Crystal & System & Theory & Remark & Quadrupole coupling C_Q of ¹¹⁵In [MHz] \\
\hline
amorphous InGaZnO$_4$ & In atom (bonded to 5 O; to 4 O without the defect; 2.91 Å from the defect) at an O vacancy holding two H (charge 0; as two H on metals; the missing O was bonded to 2 In and 1 Ga; nearest metals In at 2.0 Å, Ga at 2.0 Å, In at 2.9 Å, Ga at 3.6 Å and Ga at 3.9 Å) & HSE06 on r2SCAN geometries & such values missed their lab check, which had only other elements; a learned potential made the glass; includes a lasting rearrangement of the glass & 284 \\